Computed values

* Ra₂BaNiO₄ (space group P4/nmm): HSE06, on the structure from r²SCAN+U, of the electrons alone, at long wavelengths refractive index 1.998, optical anisotropy Δn 0.000
* Cs4TlZr7Ti4Nb7O42 (space group P1): r²SCANh, of the electrons alone, at long wavelengths refractive index 1.871, optical anisotropy Δn 0.242
* Be₁₉CrO₂₀ (space group P4₂/mmc): PBEsol+U, on the structure from r²SCAN+U, of the electrons alone, at long wavelengths refractive index 1.849, optical anisotropy Δn 0.063
* BaSrSiO₃(CN₂) (space group R3c): PBE0, of the electrons alone, at long wavelengths refractive index 1.652, optical anisotropy Δn 0.186
* Ti₅O₉(SO₄) (space group P1̄): HSE06, of the electrons alone, at long wavelengths refractive index 2.057, optical anisotropy Δn 0.269
* Bi₂Ti₂O₇ (space group P4₁2₁2): r²SCANh, of the electrons alone, at long wavelengths refractive index 2.478, optical anisotropy Δn 0.017
* PrLuTeO₆ (space group I4): r²SCAN0, of the electrons alone, at long wavelengths refractive index 1.712, optical anisotropy Δn 0.119
* Ta₂VO₆ (space group P4₂/mnm): HSE06, on the structure from r²SCAN+U, of the electrons alone, at long wavelengths refractive index 2.356, optical anisotropy Δn 0.227
* Sr4CrTiV2O12 (space group Cmmm): HSE06, on the structure from r²SCAN+U, of the electrons alone, at long wavelengths refractive index 2.420, optical anisotropy Δn 0.039
* ordered Bi₂Zr₀.₇₅Ti₁.₂₅O₇ (space group P1): r²SCANh, of the electrons alone, at long wavelengths refractive index 2.346, optical anisotropy Δn 0.048
* CdGa₁₂P₁₂S (space group R3): r²SCANh, of the electrons alone, at long wavelengths refractive index 2.947, optical anisotropy Δn 0.012
* Ti2O3 (space group Pbca): HSE06, on the structure from r²SCAN+U, of the electrons alone, at long wavelengths refractive index 2.404, optical anisotropy Δn 0.053
* ordered KTa₀.₂₅Nb₀.₇₅O₂F₂ (space group P2/c): r²SCANh, of the electrons alone, at long wavelengths refractive index 1.740, optical anisotropy Δn 0.375
* RbAu₃Ga₄S₈ (space group Pbam): r²SCANh, of the electrons alone, at long wavelengths refractive index 2.214, optical anisotropy Δn 0.436
* TlScZr3Ti4O16 (space group P1): r²SCANh, of the electrons alone, at long wavelengths refractive index 1.875, optical anisotropy Δn 0.400
* Bi₂WO₆ (space group Aea2): HSE06, of the electrons alone, at long wavelengths refractive index 2.276, optical anisotropy Δn 0.055
* Tm₁₀Zr₄O₂₃ (space group Amm2): r²SCAN0, of the electrons alone, at long wavelengths refractive index 1.812, optical anisotropy Δn 0.047
* Sr18NiTi8O36 (space group Fmmm): r²SCAN, of the electrons alone, at long wavelengths refractive index 2.190, optical anisotropy Δn 0.093
* Na₆Cu₃Ti₂GeO₁₂ (space group C2/m): HSE06, on the structure from r²SCAN+U, of the electrons alone, at long wavelengths refractive index 1.967, optical anisotropy Δn 0.402
* Lu2W3O12 (space group Pba2): r²SCANh, of the electrons alone, at long wavelengths refractive index 1.759, optical anisotropy Δn 0.042
* RbHf2TaO7 (space group Pnma): r²SCANh, of the electrons alone, at long wavelengths refractive index 1.826, optical anisotropy Δn 0.174
* BaLaScZrO₆ (space group P2₁/m): LDA, of the electrons alone, at long wavelengths refractive index 2.240, optical anisotropy Δn 0.066
* Na₂Zn₄W₄SiO₁₆F₆ (space group C2/m): r²SCANh, of the electrons alone, at long wavelengths refractive index 1.872, optical anisotropy Δn 0.270
* ordered InGeSiAs₀.₂P₀.₈ (space group Pmn2₁): r²SCAN, of the electrons alone, at long wavelengths refractive index 3.475, optical anisotropy Δn 0.127